DFT results

When germanium-doped c-BN (F-43m) (Ge on 1.56% of N sites, 1.3×10²¹ Ge atoms per cm³) (regular array of uncharged dopant atoms, r2SCAN-optimized cell of the undoped host, site point group 3m, spin-orbit effects omitted) is calculated with HSE06 on r2SCAN geometries (remark: not checked against measurements; another form is close in energy, and other methods may prefer it; one dopant per cell can't show mixed charge states), the number of free carriers per dopant in the host's bands is 0.00.
When a reaction intermediate (B(CH3)3 + GeH2 → CH3B(CH3)GeH2CH3, insertion, gas phase) (spin multiplicity 1, containing both the breaking and the forming bonds) is calculated with ωB97M-V//ωB97X-D3(BJ) (remark: not checked against measurements), the enthalpy at 298 K relative to the separated reactants is -47.6 kJ/mol.
When an In atom (bonded to 5 O; to 6 O without the defect; 2.62 Å from the defect) at interstitial H (charge +1; as a hydroxyl; nearest metals In at 2.6 Å, In at 2.6 Å, In at 2.6 Å, In at 2.8 Å and In at 3.2 Å) in amorphous In-Ga-O with In:Ga = 3:1 is calculated with HSE06 on r2SCAN geometries (remark: such values missed their lab check, which had only other elements; a learned potential made the glass; includes a lasting rearrangement of the glass), the quadrupole coupling C_Q of ¹¹⁵In is 199 MHz.
We ran LC-ωPBE-D3(BJ)/SMD//B3LYP-D4 on the aqueous cleavage of the Si-O bond of the silicon oxynitride cluster model Si(NH2)(OH)2-OSiH3 by HF with HCl (extra explicit H2O: 3, etchant: 1 mol/L, preassociated, mechanism: associative) (remark: this method missed its lab check) and found that its Gibbs energy of the product complex relative to the separated reactants (25 °C) is -34.7 kJ/mol.